formula, case, theory, remark, result
fluorine impurity at a Σ13 (431)/[1̄11] symmetric tilt grain boundary in face-centered cubic copper, 1.02 solute atoms per nm², DFT (r2SCAN), this method missed its lab check, segregation energy from its most stable site in bulk Cu (negative if bound) (most stable site) -1.35 eV
Cl diffusion along the coincidence interface of Cu(111) with O-terminated α-quartz SiO2(0001), "matched at 4:1 surface cells, rotated by 0°, SiO2 strained by 2.8% and 2.8%", DFT (PBEsol), the same calculation in r2SCAN missed its lab check; an idealized interface, segregation energy from its most stable site in bulk Cu (negative if bound) -2.07 eV
Cl diffusion along the coincidence interface of Cu(111) with β-Si3N4(0001), "matched at 9:1 surface cells, rotated by 0°, Si3N4 strained by -0.3% and -0.3%", RPBE, the same calculation in r2SCAN missed its lab check; an idealized interface, segregation energy from its most stable site in bulk Cu (negative if bound) -1.78 eV
Ag diffusion along the coincidence interface of Cu(111) with N-terminated WC-type TaN(0001), "matched at 4:3 surface cells, rotated by 30°, TaN strained by -0.6% and -0.6%", RPBE, the same calculation in r2SCAN missed its lab check; an idealized interface, segregation energy from its most stable site in bulk Cu (negative if bound) -0.08 eV